Computed values

Compound & System & Theory & Remark & Result \\
\hline
gas-phase reaction Pd(dmae)2 → Pd(dmae) + dmae & dmae: 2-dimethylaminoethoxo & r2SCAN-D4//PBE0-D3(BJ) & not checked against measurements & bond dissociation enthalpy at 298 K 390.4 kJ/mol \\
glassy InGaZnO$_4$ & O atom (bonded to 1 In and 3 Zn; to 1 Ga and 3 Zn without the defect; 3.41 Å from the defect) at interstitial H (charge -1; as a hydroxyl; nearest metals Ga at 2.2 Å, Zn at 2.3 Å, Ga at 2.7 Å, Ga at 2.7 Å and In at 3.0 Å) & HSE06 on r2SCAN geometries & such values missed their lab check; a learned potential made the glass; metals trap two of the electrons, and in HSE06 such forms are almost never as stable as charge +1 & quadrupole coupling C_Q of ¹⁷O -2.82 MHz \\
(10$\bar{1}$4) MgCl$_2$ surface & reaction MgBr* + Cl* → Mg vacancy + MgClBr(g) at a top Mg atom (originally bonded to 5 Cl), 1.56 nm² cell & ωB97M-V//r2SCAN+rVV10 & not checked against measurements & desorption energy of the etch product 3.33 eV \\
HfO$_2$ in the polar orthorhombic Pca2_1 phase & clamped to the polar phase's (011) plane at 0% biaxial strain, in its own lowest orientation & r2SCAN+rVV10 & - & mean Bader charge of Hf 2.73 e; mean Bader charge of O -1.37 e \\
amorphous Al2O3 with 7.2 OH per nm² & reaction O-H* + SiMe2(tBu)(NMe2) → O-SiMe2(tBu)* + HNMe2 (SiMe2(tBu)(NMe2) = (tert-butyl)(dimethylamino)dimethylsilane), 1.11 nm² cell & optB88-vdW//r2SCAN+rVV10 & r2SCAN+rVV10 missed its lab check on barriers; one patch of a glass that a learned potential made; the saddle may be that of another motion; the slab has a lower form & activation barrier (from the adsorbed state) 1.20 eV; transition-state energy (relative to the separated reactants) -0.05 eV \\
aqueous [Sr(NH$_2$OH)(H$_2$O)$_7$]²⁺ ion & dodecahedral, singlet, ligand bound by 1 amine N, protonated at O on N; ligand, in any protonation state: hydroxylamine & ωB97M-V/SMD//B3LYP-D4 with no outer waters & - & intrinsic atomic orbital charge on Sr 1.79 e; intrinsic atomic orbital charge on the NH2OH ligand -0.03 e; mean intrinsic atomic orbital charge per water ligand 0.03 e; intrinsic atomic orbital charge on the most positive H 0.429 e \\
aqueous cleavage of the Zn-O bond of Zn(OH)(H2O)2-OGa(OH)2(H2O) (a cluster model of an oxide of In, Ga, Zn or Sn, such as IGZO or ITO) by acid hydrolysis with H3O⁺ & 3 further explicit waters, etchant at 1 mol/L, hydrolysis & r2SCAN-D4/SMD//B3LYP-D4 & this method missed its lab check; the metal has fewer neighbors than in many solids, so may react far more easily than its film; the metal may hold too few waters; ωB97M-V's barriers on metals are below measured ones; forms with a further bridge, which can be much lower, were left out & Gibbs energy barrier at 25 °C (largest rise from the reactants or any minimum reached first) 16.9 kJ/mol; log10 of the Eyring rate per bond in s⁻¹ (25 °C, 1 mol/L of etchant) 9.8 \\
amorphous Si3N4 with 4.3 NH2 and 4.3 NH per nm² & SiHCl3 adsorbed, 1.16 nm² cell & optB88-vdW//r2SCAN+rVV10 & not checked against measurements; includes a surface proton's move; one patch of a glass that a learned potential made; the slab has a lower form & molecular adsorption energy (negative if bound) -0.98 eV \\
aqueous cleavage of the Si-N bond of Si(NHSiH3)2(OH)-NHSiH3 (a cluster model of silicon nitride) by water (helped by NH4⁺) & 3 further explicit waters, etchant at 1 mol/L, associative path & ωB97M-V/SMD//B3LYP-D4 & this method missed its lab check; ωB97M-V's Si-N barriers are far below those from measured etch rates & Gibbs energy barrier at 25 °C (largest rise from the reactants or any minimum reached first) 84.9 kJ/mol; log10 of the Eyring rate per bond in s⁻¹ (25 °C, 1 mol/L of etchant) -2.1; log10 of the second-order Eyring rate constant per bond in L mol⁻¹ s⁻¹ (25 °C, dilute limit) -2.1 \\
amorphous In-Ga-Zn oxide (In:Ga:Zn = 2:1:1) & Zn atom (bonded to 4 O at 1.89 to 2.05 Å), defect-free, quenched sample 3 & HSE06 on r2SCAN geometries & such values missed their lab check; a learned potential made the glass & quadrupole coupling C_Q of ⁶⁷Zn -12.0 MHz \\
P_Al at the Σ7 (321)[$\bar{1}$11] STGB in CsCl-type NiAl & 1.09 solute atoms per nm² & RPBE & not checked against measurements & segregation energy from the same sort of site in bulk NiAl (negative if bound) (most stable site) -0.89 eV \\
(111) surface of iridium with 25% of its fcc hollows occupied by oxygen in a 2×2 superstructure & F atom (bonded to C, and to Ir of the surface) of intact adsorbed hexafluorobutadiene, coverage 0.98 per nm² & r2SCAN on r2SCAN+rVV10 geometries & at best metastable, as a reacted form is lower; a bond of the surface opens & Bader charge of F (ground state) -0.62 e; Bader charge of F (with the core hole, counting its charge) 0.01 e; adsorbate's gain of Bader electrons with the core hole (which overstates the charge transfer) 0.54 \\
vacuum-separated ZrO$_2$ (101) slab containing 6 cation planes and constructed from the tetragonal structure (space group P42/nmc) & indexed on a 3.6 × 3.6 × 5.2 Å cell, 1×2 cell, bare, doped with 2 Y for Zr and 1 O vacancy per 91 Å² cell, dopants in the second cation layer & one-shot HSE06 on r2SCAN+rVV10 orbitals and geometries & the same calculation in r2SCAN+rVV10 missed its lab check & segregation energy from the film's middle (negative if favorable) -0.579 eV per Y \\
Σ13 (510)[001] symmetric tilt grain boundary in diamond-cubic Si & - & r2SCAN & a lower structure may exist & shortest Si-Si distance 2.31 Å \\
short-circuited WN(0001)/ZrO$_2$(001)/WN(0001) capacitor with a polar Pca2_1 film and N-terminated electrodes & 8 cation planes thick, NiAs-type WN strained to fit the film, abrupt single-domain model, polarization counted from cubic fluorite & LDA on r2SCAN+rVV10 geometries & the same calculation in r2SCAN+rVV10 missed its lab check; the electrode is strained by up to 6.8%; an electrode reconstructed; includes any change in the interface's bonding & change in the electron barrier on polarization switching (pointing away from the electrode minus toward it) -1.51 eV \\
Ca- and W-codoped o-ZrO$_2$ (Pca2₁), Ca at 6.25% and W at 6.25% of the cation sublattice & stress-free, one quasi-random Zr28Ca2W2O64 cell, single domain, axis 1 the long one and 3 along the polarization as counted from fluorite & r2SCAN & not checked against measurements & piezoelectric constant e33 -1.77 C/m²; piezoelectric constant e31 -2.64 C/m²; piezoelectric constant e32 -2.09 C/m²; piezoelectric constant e15 -0.37 C/m²; piezoelectric constant e24 0.74 C/m² \\
amorphous In-Ga-Zn oxide (In:Ga:Zn = 1:2:1) & 12 O atoms (those within 4 Å of the defect) at an O vacancy holding one H (charge -1; as H on metal; the missing O was bonded to 1 In, 2 Ga and 1 Zn; nearest metals Zn at 1.8 Å, In at 2.2 Å, Ga at 2.4 Å, Ga at 3.1 Å and Zn at 3.4 Å) & r2SCAN & not checked against measurements; a learned potential made the glass; it may ionize in a larger cell; metals trap two of the electrons, and in HSE06 such forms are almost never as stable as charge +1; without the cell's charged background, about 0.2 eV higher per unit of positive charge & mean initial-state O 1s binding-energy shift (relative to the same atoms without the defect) 0.04 eV \\
Si–C bond cleavage by aqueous F⁻ in the low-k organosilicate cluster model Si(CH$_3$)$_3$-CH$_3$ & 3 further explicit waters, etchant at 1 mol/L, direct path with no adduct & PBE0-D3(BJ)/SMD//B3LYP-D4 & this method missed its lab check; B3LYP-D4 and ωB97M-V disagree, so the saddle may be misplaced & Gibbs energy barrier at 25 °C (largest rise from the reactants or any minimum reached first) 202.5 kJ/mol; log10 of the Eyring rate per bond in s⁻¹ (25 °C, 1 mol/L of etchant) -22.7 \\
AlN(10-10), with one OH on each top Al and one H on each top N & reaction O-H* + HfCl4 → O-HfCl3* + HCl (first ligand exchange), 0.93 nm² cell & ωB97M-V//r2SCAN+rVV10 & not checked against measurements; other bonds change too & reaction energy (from the separated reactants to the separated products) -1.22 eV \\
single Y atom on freestanding pristine monolayer TiS$_2$ in the 1T phase & where it lands & r2SCAN+rVV10 & the spin state depends on the k-mesh & Hirshfeld moment of Y 0.03 μB; net spin moment 2.03 μB \\
CH$_2$CCHC(CH$_2$)OH adsorbed at the (011) face of PtSi with Si termination (axis convention b < a < c) & - & rev-vdW-DF2 & this method missed its lab check on binding energies & harmonic free energy of adsorption at 10 Pa (200 °C) -1.54 eV; harmonic free energy of adsorption at 10 Pa (300 °C) -1.25 eV; harmonic free energy of adsorption at 10 Pa (400 °C) -0.96 eV \\
B20 ruthenium monosilicide & As$_{\mathrm{i}}$ & DD-RSH-CAM & an unsure finite-size correction; not converged with the cell's size; a lower state may be missing; spin-orbit coupling matters here, and is left out; a less sure level; the guest may have taken a host atom's site; this method missed its lab check & transition level above valence band (+1/0) 0.25 eV; transition level below conduction band (+1/0) 0.21 eV \\
aqueous half-reaction [Mn(H2O)6]³⁺ + e⁻ ⇌ [Mn(H2O)6]²⁺ & - & r2SCAN-D4/SMD//B3LYP-D4 with no outer waters and a literature proton hydration energy & the same calculation in ωB97M-V/SMD missed its lab check; the method's mean absolute error on like measurements is 0.26 V & standard reduction potential vs SHE 1.93 V \\
F occupying the oxygen site in a-In$_2$O$_3$ & at an O site originally bonded to In at 2.09 Å, In at 2.14 Å, In at 2.17 Å, Fermi level at the conduction band minimum, against ½F2 and ½O2 & HSE06 (relaxed in HSE06) & a learned potential made the glass; not checked against measurements; one site in one model & formation energy (charge +1) -1.86 eV \\